La$_{2}$CrMoO$_{8}$ (space group C2), +3% uniaxial strain along [001]
functional: HSE06
cell volume per atom: 14 Å³/atom

Zr2N2Te (space group P63/mmc), +1% biaxial strain in the (0001) plane
functional: PBEsol
cell volume per atom: 17 Å³/atom